{"compound": "Zr2N", "space_group": "P42/mnm", "system": "O substituting for N, 12.5% O", "method": "LDA", "DOS near E_F (about ±0.4 eV) [states/eV per atom]": 0.517}
{"compound": "AlMg7", "space_group": "#187", "method": "revPBE", "DOS near E_F (about ±0.4 eV) [states/eV per atom]": 0.421}
{"compound": "BaNb2O6Sr", "space_group": "#139", "method": "LAK", "DOS near E_F (about ±0.4 eV) [states/eV per atom]": 0.246}
{"compound": "LaRu3Si2", "space_group": "#191", "method": "r²SCAN", "remark": "doubtful: it relaxed to a cell whose proportions differ from the given one's by over 8%", "DOS near E_F (about ±0.4 eV) [states/eV per atom]": 0.394}
{"compound": "KRbHg7", "space_group": "P3m1", "method": "r²SCAN", "DOS near E_F (about ±0.4 eV) [states/eV per atom]": 0.332}
{"compound": "NiCu2", "space_group": "Immm", "method": "r²SCAN", "remark": "doubtful", "DOS near E_F (about ±0.4 eV) [states/eV per atom]": 0.733}
{"compound": "Al2NiRh", "space_group": "#123", "method": "r²SCAN", "DOS near E_F (about ±0.4 eV) [states/eV per atom]": 0.396}
{"compound": "Al7CuLa2", "space_group": "#99", "system": "barium substitutional on lanthanum (Ba_La) (next to 16 Al), 25% Ba substitution", "method": "rVV10", "DOS near E_F (about ±0.4 eV) [states/eV per atom]": 0.334}
{"compound": "BiFe2O6Sc", "space_group": "#146", "system": "zirconium substitutional on scandium (Zr_Sc), 1 in every 4 substituted", "method": "vdW-DF-cx", "remark": "not the ground state", "DOS near E_F (about ±0.4 eV) [states/eV per atom]": 0.318, "spin polarisation of the electronic states near the Fermi level [%]": -43.28, "net spin magnetic moment per cell [μB]": 38.99, "largest atomic spin magnetic moment [μB]": 3.979}
{"compound": "Fe5Mn", "space_group": "#164", "method": "r²SCAN+rVV10", "DOS near E_F (about ±0.4 eV) [states/eV per atom]": 0.728, "spin polarisation of the electronic states near the Fermi level [%]": -62.83, "largest atomic spin magnetic moment [μB]": 3.501}
{"compound": "MoN4Ti4V3", "space_group": "#25", "system": "sulfur substitutional on nitrogen (S_N) (site 2 of 4), 12.5% S substitution", "method": "GGA-PBEsol", "DOS near E_F (about ±0.4 eV) [states/eV per atom]": 0.743}
{"compound": "NbWS4", "space_group": "P-6m2", "system": "Sc substituting for Nb, 1 in 4", "method": "PBE+D3(BJ)", "DOS near E_F (about ±0.4 eV) [states/eV per atom]": 0.274}
{"compound": "Ag2Mo3Pt2W", "space_group": "#6", "method": "GGA-PBE", "DOS near E_F (about ±0.4 eV) [states/eV per atom]": 0.814}
{"compound": "C2MoSi", "space_group": "#156", "method": "r²SCAN", "DOS near E_F (about ±0.4 eV) [states/eV per atom]": 0.320}
{"compound": "Co2Cu3Ni", "space_group": "#164", "system": "palladium substitutional on cobalt (Pd_Co), 12.5% Pd substitution", "method": "GGA-PBE", "DOS near E_F (about ±0.4 eV) [states/eV per atom]": 0.882, "spin polarisation of the electronic states near the Fermi level [%]": -59.07, "net spin magnetic moment per cell [μB]": 14.38, "largest atomic spin magnetic moment [μB]": 1.701}
{"compound": "Co4Pd3", "space_group": "#12", "system": "copper substitutional on palladium (Cu_Pd) (site 2 of 2), 16.7% Cu substitution", "method": "GGA-PBEsol", "remark": "doubtful: the average over energy may be far from the value at the Fermi level itself, and can even change the other way", "DOS near E_F (about ±0.4 eV) [states/eV per atom]": 0.985, "spin polarisation of the electronic states near the Fermi level [%]": -61.75}